Simulation summary

Crystal, Symmetry, Case, Functional, Remark, Result, experimental value
orthorhombic YPoSe, "Immm, no. 71", -, r2SCAN+rVV10, -, mean atomic volume 29 A^3/atom, -
KNaHg2Bi2, P-4m2, -, r²SCAN, -, shear modulus of elasticity 11.1 GPa; Young's modulus E 29.8 GPa, -
hexagonal Sc2AlB6, "P6/mmm, no. 191", -, PBEsol, -, fully quasi-harmonic average linear thermal expansivity at 300 K using the PBEsol functional 7.0 ppm/K; fraction of the positive thermal expansion canceled by negative-Grüneisen modes at 300 K (PBEsol) 0.0 %; mismatch between the PBEsol mean linear thermal expansion coefficient over 300–1000 K and 8 × 10⁻⁶ K⁻¹ 1.1 ppm/K, -
tetragonal Ba5Ga, "P4/mmm, no. 123", -, r²SCAN, -, E_f -0.1 eV/atom, -
orthorhombic BeInPO4, "Pna21, no. 33", -, r2SCAN+rVV10, without LO-TO splitting, top zone-centre optical mode 1149 cm-1, -
orthorhombic ScPtSi, "Pnma, no. 62", -, r²SCAN, -, solar absorptivity of a planar surface 48 %; plasmonic quality factor −ε1/ε2 at 633 nm 0.00; optical reflectivity at a wavelength of 633 nm 48 %; daylight transmittance at a film thickness of 10 nm 34 %, -
KGeP, P63mc, start: r²SCAN, GW (G0W0@r2SCAN), -, calculated energy band gap 1.7 eV, -
tetragonal Mg9Se8I2, "P-4m2, no. 115", -, "r2SCAN, of the electrons alone, at long wavelengths", -, linear birefringence 0.013; refractive index n 2.015, -
Li2SeO4·H2O, P1, -, "r2SCAN, of the electrons alone, at long wavelengths", -, refractive index n 1.541; linear birefringence 0.032, -
Zr2CS, R-3m, -, "phonons alone in PBEsol, at 300 K", -, electron MFP at 300 K 7.6 nm, -
hexagonal Ti2TlC, "P63/mmc, no. 194", -, linear response in PBEsol, -, electron-phonon interaction constant λ 0.13, -
orthorhombic LiHgI, "Cmcm, no. 63", -, r2SCAN+rVV10, -, mean atomic volume 27 A^3/atom, -
tetragonal Tl3Cu2Se3, "P4mm, no. 99", -, anisotropic Eliashberg theory in PBEsol, -, anisotropic Eliashberg Tc 0.0 K, -
cubic NaAg2CoF6, "Fm-3m, no. 225", -, "r2SCAN+U, of the electrons alone, at long wavelengths", -, refractive index n 1.676; linear birefringence 0.000, -
SrPd2Be2, I4/mmm, "wavelength: 633, thickness: 10", PBEsol, -, lowest principal plasma energy 3.90 eV; ratio of the second-largest to the largest principal plasma energy 0.92; optical reflectivity at a wavelength of 633 nm 67 %; plasmonic quality factor −ε1/ε2 at 633 nm 0.70; lightness index L* 82; a* 0.00, -
rhombohedral SbTeI, "R3m, no. 160", -, r2SCAN+rVV10, -, density 5.65 g/cm^3; formation energy with respect to competing phases -24 meV atom⁻¹; crystal binding energy relative to isolated atoms 2.51 eV/atom, SbTeI (orthorhombic): density 5.96 g/cm³ (X-ray density)